DFT results

When In3GaAs3Sb [P3m1, trigonal] is calculated with HSE06 hybrid DFT, the volume per atom is 29 Å3/atom.